Calculated properties

HSE gives the (11-20) surface of Zr4InC2S (space group P-6m2) (6.7 Å film) an average DOS within approximately ±0.2 eV of the Fermi level of 0.392 states/eV per atom.